Computed values

[r2SCAN] CaFe2O4-type CaGa2O4: r2SCAN phonon thermal conductivity in the a direction at 600 K from Boltzmann transport theory = 3.49 W/m·K, b-axis κ_l at T = 600 K obtained by solving the BTE with the r²SCAN functional = 5.31 W/m·K, lattice contribution to the c-axis thermal conductivity at 600 K from Boltzmann transport theory at the r2SCAN level = 3.43 W/m·K, mean free path above which phonons carry half of the heat at 600 K (Boltzmann transport, r²SCAN) = 9.5 nm, κ_L (avg., isotopically pure, 600 K, r2SCAN-BTE) = 4.09 W/m·K, r2SCAN BTE 4ph share of heat-carrying phonon scattering at T = 600 K = 7.3 %